TiVSn [P63/mcm] / r²SCAN / maximum atomic magnetic moment μ_max: 1.83 μ_B / saturation magnetization: 0.00 T / absolute DOS spin polarization at EF: 0.00 % / energy by which FM order is favored over the best competing order: -168 meV per magnetic atom
Gd3TiO6 [R3] / r²SCAN+U / maximum atomic magnetic moment μ_max: 6.85 μ_B / saturation magnetization: 0.00 T / energy by which FM order is favored over the best competing order: -11 meV per magnetic atom
ZrNb2Fe4Ni [R3m] / r²SCAN (remark: the magnetic order is undecided) / maximum atomic magnetic moment μ_max: 2.63 μ_B / saturation magnetization: 0.00 T / absolute DOS spin polarization at EF: 0.00 % / energy by which FM order is favored over the best competing order: -1 meV per magnetic atom
Cu3IrO5 [P2/m] / r²SCAN / maximum atomic magnetic moment μ_max: 0.57 μ_B / saturation magnetization: 0.02 T / absolute DOS spin polarization at EF: 17 % / energy by which FM order is favored over the best competing order: -27 meV per magnetic atom
SrLaFe3O7 [Cmm2] / r²SCAN+U / maximum atomic magnetic moment μ_max: 3.73 μ_B / saturation magnetization: 0.00 T / energy by which FM order is favored over the best competing order: -169 meV per magnetic atom
Cu4PtO5 [C2/m] / r²SCAN+U+rVV10 (remark: the magnetic order is undecided) / maximum atomic magnetic moment μ_max: 0.78 μ_B / saturation magnetization: 0.20 T / absolute DOS spin polarization at EF: 90 % / energy by which FM order is favored over the best competing order: 3 meV per magnetic atom
CoRh3Zn4 [Im-3m] / r²SCAN / maximum atomic magnetic moment μ_max: 1.74 μ_B / saturation magnetization: 0.00 T / absolute DOS spin polarization at EF: 0.00 % / energy by which FM order is favored over the best competing order: -76 meV per magnetic atom
NiRuTaO6 [Cmmm] / HSE / maximum atomic magnetic moment μ_max: 1.69 μ_B / saturation magnetization: 0.12 T / energy by which FM order is favored over the best competing order: -75 meV per magnetic atom
MgRu [P63/mmc] / r²SCAN (remark: the magnetic order is undecided) / maximum atomic magnetic moment μ_max: 0.37 μ_B / saturation magnetization: 0.13 T / absolute DOS spin polarization at EF: 45 % / energy by which FM order is favored over the best competing order: 0.0 meV per magnetic atom
Cr3Co7Ga6 [R-3m] / r²SCAN / maximum atomic magnetic moment μ_max: 2.29 μ_B / saturation magnetization: 0.30 T / absolute DOS spin polarization at EF: 72 %
Fe2AlMoO6 [R3] / r²SCAN+U / maximum atomic magnetic moment μ_max: 3.89 μ_B / saturation magnetization: 0.00 T / energy by which FM order is favored over the best competing order: -200 meV per magnetic atom
CuV8O20 [P2/m] / r²SCAN (remark: the magnetic order is undecided) / maximum atomic magnetic moment μ_max: 0.12 μ_B / saturation magnetization: 0.03 T / absolute DOS spin polarization at EF: 99 %
Fe3GaO4F4 [Pmc21] / r²SCAN+U / maximum atomic magnetic moment μ_max: 3.92 μ_B / saturation magnetization: 0.00 T / energy by which FM order is favored over the best competing order: -146 meV per magnetic atom
FeCoRhSbAs4 [Cc] / r²SCAN+rVV10 / maximum atomic magnetic moment μ_max: 2.38 μ_B / saturation magnetization: 0.00 T / absolute DOS spin polarization at EF: 0.00 % / energy by which FM order is favored over the best competing order: -60 meV per magnetic atom
LaMnF6 [C2/c] / HSE (remark: the magnetic order is undecided) / maximum atomic magnetic moment μ_max: 3.27 μ_B / saturation magnetization: 0.39 T / energy by which FM order is favored over the best competing order: 0.0 meV per magnetic atom
Fe2Te3 [C2/m] / r²SCAN+rVV10 / maximum atomic magnetic moment μ_max: 3.05 μ_B / saturation magnetization: 0.00 T / absolute DOS spin polarization at EF: 0.00 % / energy by which FM order is favored over the best competing order: -76 meV per magnetic atom
ScMoO2 [P2/c] / r²SCAN / maximum atomic magnetic moment μ_max: 1.59 μ_B / saturation magnetization: 0.00 T / absolute DOS spin polarization at EF: 0.00 % / energy by which FM order is favored over the best competing order: -278 meV per magnetic atom
Mn3RuIr2Si3 [Amm2] / r²SCAN / maximum atomic magnetic moment μ_max: 3.78 μ_B / saturation magnetization: 1.16 T / absolute DOS spin polarization at EF: 6 % / energy by which FM order is favored over the best competing order: 48 meV per magnetic atom
Mn2Pt [I4/mmm] / r²SCAN / maximum atomic magnetic moment μ_max: 3.95 μ_B / saturation magnetization: 0.00 T / absolute DOS spin polarization at EF: 0.00 % / energy by which FM order is favored over the best competing order: -306 meV per magnetic atom
CoTi2O4 [I41/a] / r²SCAN+U / maximum atomic magnetic moment μ_max: 2.47 μ_B / saturation magnetization: 0.15 T / energy by which FM order is favored over the best competing order: -45 meV per magnetic atom
RhOSe [F-43m] / r²SCAN+rVV10 / maximum atomic magnetic moment μ_max: 0.22 μ_B / saturation magnetization: 0.00 T / absolute DOS spin polarization at EF: 0.00 %
Ca3CuO4 [Pmmm] / r²SCAN / maximum atomic magnetic moment μ_max: 0.49 μ_B / saturation magnetization: 0.00 T / energy by which FM order is favored over the best competing order: -93 meV per magnetic atom
LiMn4Ru2Pt4Cu [P4/mmm] / r²SCAN / maximum atomic magnetic moment μ_max: 3.76 μ_B / saturation magnetization: 0.00 T / absolute DOS spin polarization at EF: 0.00 % / energy by which FM order is favored over the best competing order: -244 meV per magnetic atom
LaAgRuO4 [P-1] / r²SCAN / maximum atomic magnetic moment μ_max: 1.04 μ_B / saturation magnetization: 0.00 T / energy by which FM order is favored over the best competing order: -17 meV per magnetic atom
Sr3Ca5Mn8O24 [Pmc21] / r²SCAN+U / maximum atomic magnetic moment μ_max: 2.54 μ_B / saturation magnetization: 0.00 T / energy by which FM order is favored over the best competing order: -35 meV per magnetic atom
Ta4Mn7Si [P-3m1] / r²SCAN (remark: the magnetic order is undecided) / maximum atomic magnetic moment μ_max: 2.01 μ_B / saturation magnetization: 0.08 T / absolute DOS spin polarization at EF: 15 %
TiMo2S4 [C2/m] / r²SCAN / maximum atomic magnetic moment μ_max: 0.95 μ_B / saturation magnetization: 0.00 T / absolute DOS spin polarization at EF: 0.00 % / energy by which FM order is favored over the best competing order: -23 meV per magnetic atom
ZnCr2ZrSe6 [Cm] / r²SCAN+rVV10 (remark: the magnetic order is undecided) / maximum atomic magnetic moment μ_max: 3.10 μ_B / saturation magnetization: 0.31 T / absolute DOS spin polarization at EF: 80 %
GdInO2 [P3m1] / r²SCAN (remark: the magnetic order is undecided) / maximum atomic magnetic moment μ_max: 6.87 μ_B / saturation magnetization: 0.00 T / absolute DOS spin polarization at EF: 0.00 % / energy by which FM order is favored over the best competing order: -4 meV per magnetic atom
Ca3NbO5 [P21/c] / r²SCAN / maximum atomic magnetic moment μ_max: 0.37 μ_B / saturation magnetization: 0.00 T / energy by which FM order is favored over the best competing order: -16 meV per magnetic atom
SrMn3HfN5 [C2/c] / r²SCAN / maximum atomic magnetic moment μ_max: 2.99 μ_B / saturation magnetization: 0.00 T / energy by which FM order is favored over the best competing order: -230 meV per magnetic atom
NiPd2F6 [P21/c] / r²SCAN+U / maximum atomic magnetic moment μ_max: 1.74 μ_B / saturation magnetization: 0.00 T / energy by which FM order is favored over the best competing order: -47 meV per magnetic atom